formula, system, functional, remark, result
N-decorated O vacancy near the interface of amorphous Al2O3 on amorphous In3GaZn2O8, distance from interface 2 into the amorphous In3GaZn2O8: 0.6 Å, HSE06, one site in one model; not checked against measurements, "detachment energy of nitrogen as a free atom, with the charge state staying at +1 4.46 eV; detachment energy of nitrogen as a free atom, with the charge state staying at 0 5.09 eV"
N-decorated O vacancy near the interface of amorphous Al2O3 on amorphous InGaZnO4, distance from interface 1 into the amorphous Al2O3: 2.0 Å, HSE06, one site in one model; a lower structure may be missing; includes a wider rearrangement of the stack; not checked against measurements, "detachment energy of nitrogen as a free atom, with the charge state staying at +2 2.77 eV; dissociation energy for release of a free N atom, EF = E_VBM of a-InGaZnO4 4.27 eV; Eb(N) at EF = midgap of a-InGaZnO4 (vs. free N atom, Eb > 0 means bound) 2.96 eV; energy released on binding a free N atom, with the Fermi level at the conduction-band minimum of amorphous InGaZnO4 5.27 eV"
N-decorated O vacancy near the interface of amorphous SiO2 on amorphous InGaZnO4, distance from interface 1 into the amorphous InGaZnO4: 0.8 Å, r²SCAN, one site in one model; a lower structure may be missing; not checked against measurements, "energy released on binding a free N atom, with the Fermi level at the conduction-band minimum of amorphous InGaZnO4 4.12 eV"